crystal	space group	case	functional	remark	result
Ba2HfPbO6	P4/mmm	-0.75% biaxial strain in the (001) plane	SCAN	doubtful	directionally averaged hole effective mass (harmonic mean) 0.811 m0
Sn2CO6	C2	-	DFT-r2SCAN	doubtful	directionally averaged hole effective mass (harmonic mean) 3.900 m0
Sn9Si3O16	C222	-	DFT-r2SCAN	doubtful	directionally averaged hole effective mass (harmonic mean) 1.677 m0
GeSnBr2I2	R3m	+1.2% uniaxial strain along [1-100]	DFT-PBE	doubtful	directionally averaged hole effective mass (harmonic mean) 2.164 m0
TiSn3S7Se	P3m1	-	DFT-PBEsol	doubtful: the gap is so narrow that the bands may be inverted	directionally averaged hole effective mass (harmonic mean) 0.554 m0
In2AlGaO6	Cm	-	DFT-PBE	doubtful	directionally averaged hole effective mass (harmonic mean) 8.836 m0
tin dioxide (SnO2)	P6_222	-	DFT (LDA)	doubtful	directionally averaged hole effective mass (harmonic mean) 5.091 m0
Mg3Sn5O8	P4mm	-	PBE+D3(BJ)	-	directionally averaged hole effective mass (harmonic mean) 1.378 m0
SrCaGaTaO6	I-4	ε_biax = +2.4% in the (001) plane	DFT-PBEsol	doubtful	directionally averaged hole effective mass (harmonic mean) 2.028 m0
MgCdZn2O4	Amm2	-	PBEsol+D3	-	directionally averaged hole effective mass (harmonic mean) 0.514 m0; G_Hill 22.15 GPa; aggregate Young's modulus Y (VRH) 62.75 GPa; ν_VRH 0.416; longitudinal wave speed cL in a polycrystal 5.435 km s⁻¹
aluminum nitride (AlN)	-	+1% strain applied along the [0001] axis	DFT-PBEsol	-	directionally averaged hole effective mass (harmonic mean) 0.654 m0; strain energy 0.999 meV/atom; uniaxial tensile stress (negative in compression) 3.184 GPa
arsenic trisulfide (As2S3)	C2/m	-	PBE+D3(BJ)	-	directionally averaged hole effective mass (harmonic mean) 0.409 m0
Li2TaNbO6	C2	+3.6% strain applied along the [010] axis	DFT-PBE	-	directionally averaged hole effective mass (harmonic mean) 1.461 m0
HfZrSi2O8	I-4m2	+2.4% strain applied along the [100] axis	DFT-r2SCAN	-	directionally averaged hole effective mass (harmonic mean) 2.277 m0
Y2GaAl3N6	P3m1	-	DFT (LDA)	-	directionally averaged hole effective mass (harmonic mean) 0.554 m0; G_Hill 114.5 GPa; aggregate Young's modulus Y (VRH) 292.8 GPa; c11 397.2 GPa; c12 147.8 GPa
SnMgO2	-	freestanding sheet, strained +2% along both in-plane axes	DFT-r2SCAN	doubtful	directionally averaged hole effective mass (harmonic mean) 1.550 m0
ordered Al2S1.5Se1.5	P2/m	-0.75% strain applied along the [100] axis	PBE+D3(BJ)	doubtful	directionally averaged hole effective mass (harmonic mean) 0.576 m0
Cs2PbCdCl6	P4/mmm	+0.5% biaxial strain in the (001) plane	WC	-	directionally averaged hole effective mass (harmonic mean) 0.248 m0
ZnSiN2	P3m1	-	DFT-PBE	-	directionally averaged hole effective mass (harmonic mean) 0.652 m0
K3RbSeTe4	Imm2	-	DFT-PBE	doubtful	directionally averaged hole effective mass (harmonic mean) 2.066 m0
Pb2TiSiO6	P4/mmm	-	DFT-PBEsol	-	directionally averaged hole effective mass (harmonic mean) 0.418 m0
HfTiPt2S8	C2/m	on the lattice of HfTiSn2S8	DFT-PBE	doubtful	directionally averaged hole effective mass (harmonic mean) 0.551 m0
LaPb2TaO6	C2/m	-	DFT-PBE	-	directionally averaged hole effective mass (harmonic mean) 0.877 m0
2H-AgGaO2	P63/mmc	-3.6% biaxial strain in the (0001) plane	PBE+D3	-	directionally averaged hole effective mass (harmonic mean) 1.236 m0